Cu2Al3 (space group P-3m1, #164), N at a vacancy of Cu near Cu on Al's site, substituting one 2d Al atom; r2SCAN meta-GGA; distance from the N defect atom to the nearest Cu site of the perfect lattice 1.22 Å